Computed values

| Crystal | Case | Theory | Remark | Thermochemical reaction threshold ΔE(0 K) [eV] |
|---|---|---|---|---|
| EI fragmentation In(NCO)₂ + e⁻ → [NCO]⁺ + In(NCO) + 2e⁻ (gas phase) | - | CCSD(T)//ωB97X-D3(BJ) | not checked against measurements | 13.36 |
| gas-phase ion-pair formation e⁻ + Sn(iPr)(NMe2)3 → Sn(NMe2)3⁻ + iPr⁺ + e⁻ | - | PBE0-D3(BJ)//ωB97X-D3(BJ) | not checked against measurements | 7.41 |
| gas-phase dissociative ionization e⁻ + nBuSH → CH3CH2CH2CHSH⁺ + H + 2 e⁻ | parent molecule: 1-butanethiol | B2GP-PLYP-D3(BJ)//ωB97X-D3(BJ) | not checked against measurements | 10.54 |
| the gas-phase dissociative electron attachment e⁻ + TaCl(OMe) → Ta(OMe)⁻ + Cl | - | PBE0-D3(BJ)//ωB97X-D3(BJ) | not checked against measurements; a ground state's spin is unsure | 5.00 |